With r2SCAN ΔSCF, we obtain for substitutional bismuth on the hafnium site in zircon-type hafnium(IV) silicate (charge +1, atom: Si with 4 O at 1.61 to 1.64 Å, 3.0 Å from the defect) (remark: such values missed their lab check; the frozen core may make Si's shifts 10 to 20% too large) a core-level Si 2p binding-energy shift (relative to the perfect crystal) of 0.44 eV, an initial-state part of the Si 2p shift (relative to the perfect crystal) of 0.50 eV and a final-state (screening) part of the Si 2p shift (relative to the perfect crystal) of -0.06 eV.

Calculations on a Si atom (bonded to 3 O at 1.59 to 1.60 Å and 1 S at 2.33 Å; 2.6 Å from the defect's centre; 1.4 Å into the amorphous SiO2 from the interface) at an O vacancy (charge +2; 1.8 Å into the amorphous SiO2 from the interface) in a stack of single-layer MoS2 with an amorphous SiO2 overlayer with r2SCAN ΔSCF on HSE06+D3(BJ) geometries (remark: atoms' shifts narrowly missed their lab check; one small model of the interface; includes a wider rearrangement of the stack; the frozen core made Si's shifts 12% too large in test molecules) yield a core-level Si 2p binding-energy shift (relative to the same atom without the defect) of 0.91 eV.